formula; space group; case; experiment; functional; remark; surface energy [J/m²]
InGa3P3As; R3m; (11-20)-oriented surface, slab thickness = 5.9 Å; -; PBEsol; -; 0.74
V5GaGe2 (vanadium gallium germanide); I4/mcm; (101)-oriented surface, slab thickness = 6.4 Å; -; r2SCAN; -; 2.18
rock-salt InAs; Fm-3m; (110)-oriented surface, slab thickness = 12.0 Å; InAs (F-43m): surface energy = 0.43 J/m² (single crystal, (110) face, indentation); r²SCAN+SOC; doubtful: it includes the strain energy of another functional's geometry; 0.59
half-Heusler ZrNiGe; F-43m; (110) surface, 4.1 Å film; -; r2SCAN; -; 2.10